First-principles data

* trigonal Au3Bi3In2Sn (P3m1, #156): DFT-LDA V/N 25 Å³/atom
* tetragonal ordered Hf0.25Zr0.75O2 (P-4m2, #115): DFT (PBE) V/N 14 Å³/atom